formula; symmetry; theory; result
KTlAg6Se4; Cm; DFT (r2SCAN); computed band gap 0.67 eV
monoclinic InAlO3 (indium aluminum oxide); C2/m, monoclinic; MACE-MPA-0 (machine-learned potential); volume 12.2 Å³ per atom